Compound & Space group & Case & Method & Remark & Result \\
\hline
monoclinic NbV$_{3}$O$_{8}$ & Cm & - & r2SCAN+U & - & calculated band-gap energy 1.08 eV \\
Sr3La4O9 & Cc & (201) surface, ending in SrO over Sr, from the bulk band edges & HSE & - & E$_{vac}$ − E$_{VBM}$ 3.93 eV \\
monoclinic C$_{12}$H$_{8}$Cu$_{2}$N$_{4}$S$_{3}$ & P2/c & - & HSE & - & calculated energy band gap of an isolated layer 2.19 eV \\
Ga4SnS7 & Pc & N on S's site, site 2a at 0.22 0.24 0.93 & r2SCAN with HSE06 band edges & further charges may be stable & no. of unpaired e⁻ (charge 0) 1; no. of unpaired e⁻ (charge -1) 0.00 \\
orthorhombic BiSbSe$_{3}$ & Pnma & (001) slab, Se-terminated, with Sb beneath, from the bulk band edges & r2SCAN+rVV10 & - & E$_{vac}$ − E$_{VBM}$ 5.58 eV \\
triclinic Li$_{6}$Nb$_{2}$O$_{7}$ & P$\bar{1}$ & (1$\bar{2}$0) slab, Li-terminated, with Li$_{4}$Nb$_{2}$O$_{7}$ beneath & r²SCAN & - & perpendicular relaxation of the outermost lithium atoms away from the slab's central plane 0.08 Å \\
monoclinic Sr$_{5}$Ga$_{6}$O$_{14}$ & P2$_{1}$/c & neutral O vacancy, 4e (0.23, 0.58, 0.65), O-rich environment & r²SCAN & - & formation energy E$_{f}$ 4.44 eV \\
La$_{x}$Bi$_{1-x}$VO$_{4}$ (x = 0.375) & I4$_{1}$/amd & random substitutional alloy & r²SCAN & - & formation enthalpy -2.55 eV per atom \\
orthorhombic Li$_{4}$Ca(BO$_{3}$)$_{2}$ & Pnnm & N dopant on an O site, Wyckoff position 4g (0.25, 0.86, 0) & r2SCAN with HSE06 band edges & - & zero-phonon line for electron capture in charge state 0 3.46 eV; structural relaxation energy after a defect of charge 0 captures an electron 1.33 eV; average vibrational quantum for electron capture by a centre of charge 0 94 meV; lower limit on the Huang–Rhys factor for electron capture by a center of charge 0 14.2; classical electron capture barrier for charge state 0 0.85 eV; PL peak position for radiative electron capture by the 0 charge state 2.13 eV \\
La3ZnAlS7 & P63 & Al vacancy & r2SCAN with HSE06 band edges & further charges may be stable & E(2+/3+) - E$_{VBM}$ 0.96 eV; E$_{CBM}$ - E(2+/3+) 2.35 eV; E(1+/2+) - E$_{VBM}$ 0.97 eV; E$_{CBM}$ - E(1+/2+) 2.34 eV; E(1-/1+) - E$_{VBM}$ 1.31 eV; E$_{CBM}$ - E(1-/1+) 2.00 eV \\
sodium fluoride & - & neutral F vacancy, rock-salt, q = 0, unpaired electrons: 1 & HSE & not checked against measurements & defect formation energy (reference: ½ F$_{2}$, isolated molecule) 6.74 eV \\
monoclinic Hf$_{2}$NiP & P2$_{1}$/m & - & r²SCAN & - & N(E$_{F}$) including spin-orbit coupling 0.51 per eV per atom; binding energy per atom relative to free atoms (SOC included) 6.04 eV per atom \\
chalcopyrite magnesium germanium diarsenide & - & Ge-on-As antisite defect & r2SCAN with HSE06 band edges & - & no. of unpaired e⁻ (charge 0) 1; no. of unpaired e⁻ (charge -1) 0.00 \\
ThCl4 & I41/amd & Cl vacancy & r2SCAN+rVV10 with HSE06 band edges & further charges may be stable & no. of unpaired e⁻ (charge +1) 0.00; no. of unpaired e⁻ (charge 0) 1 \\
tetragonal Al$_{2}$BiSb & I$\bar{4}$2d & (101) slab, Bi-terminated, with Al beneath and, on the other side, Al-terminated, with Bi beneath & r2SCAN+rVV10 & - & mean surface energy γ 0.93 J/m²; average isotropic surface stress (positive = tensile) 1.8 N/m \\
trigonal V$_{6}$C$_{2}$N & P$\bar{3}$1m & (0001) slab, N-terminated, with 3 V beneath & r²SCAN & - & WF 4.85 eV \\